{"formula": "the product complex of the gas-phase ligand exchange W((CH3)3CN)2(N(CH3)2)2 + AlH3 → WH((CH3)3CN)2(N(CH3)2) + AlH2(N(CH3)2)", "case": "singlet", "xc": "ωB97M-V//ωB97X-D3(BJ)", "remark": "not checked against measurements", "enthalpy at 298 K relative to the separated reactants [kJ/mol]": -206.2}
{"formula": "a-In2O3", "case": "O atom (bonded to 3 In; 2.85 Å from the defect) at interstitial H (charge -1; as a hydroxyl; nearest metals In at 2.5 Å, In at 2.6 Å, In at 2.7 Å, In at 2.8 Å and In at 2.9 Å)", "xc": "HSE06 on r2SCAN geometries", "remark": "such values missed their lab check; a learned potential made the glass; it may ionize in a larger cell; metals trap two of the electrons, and in HSE06 such forms are almost never as stable as charge +1; includes a lasting rearrangement of the glass; the sign means little, as η is near 1", "quadrupole coupling C_Q of ¹⁷O [MHz]": 4.96}